Computed values

Compound, Symmetry, Case, Method, Remark, Result
Al2GeO5, C2/c, (10-1) facet, r²SCAN, -, γ_surf 1.5 J m⁻²
Mo2O5 (dimolybdenum pentoxide), Pmmn, -, r²SCAN+U, -, site magnetic moment (max.) 0.40 μB; magnetisation μ_0M 0.00 T; energy of the lowest non-ferromagnetic order relative to the ferromagnetic state -119 meV per magnetic atom
KIn3Ta3WO12, R-3m, -, r²SCAN, -, E_f -2.4 eV per atom
CoPd2Pt2, R-3m, -, r²SCAN, -, theoretical density 15.24 g/cc; energy relative to the most stable decomposition products 29 meV atom⁻¹; E_coh 4.94 eV per atom; N(E_F) 0.92 per eV per atom
Li2ZnSnTe4, I-4, interstitial H, r²SCAN+rVV10, -, lattice volume expansion due to a single hydrogen interstitial 4.1 Å³; difference in total cell magnetic moment (with minus without one interstitial H atom) 0.00 μB
Na3CaTi4Si8O24, P2, -, r²SCAN, -, E_f -3.0 eV per atom
Zr3N4 (trizirconium tetranitride), R3m, (10-17) facet, GGA-PBEsol, -, γ_surf 1.4 J m⁻²
ZnSbO3F, Cm, (010) facet, "HSE06, as a correction to r²SCAN+rVV10", a learned potential puts a cut that couldn't be used 0.33 J/m² lower, ionisation potential at the HSE06 level 9.26 eV; HSE06 electron affinity 6.22 eV
ScAl7O12, R3, interstitial H, r²SCAN, -, single-atom hydrogen binding energy in the host -3.54 eV; lattice volume expansion due to a single hydrogen interstitial 2.7 Å³; difference in total cell magnetic moment (with minus without one interstitial H atom) 1 μB
ZnP2I, P2_1/c, P-site Si, "the study of a defect (r²SCAN+rVV10, along one configuration coordinate)", -, room-temperature spectral width of the acceptor emission 0.39 eV; defect Huang-Rhys factor S 40.8
Ni3Ga4, R-3m, -, r²SCAN, -, modulus of rigidity (G) 42 GPa; Young's modulus of elasticity 116 GPa
FeCoBe2, I4/mmm, (111) facet, r²SCAN, -, γ_surf 2.5 J m⁻²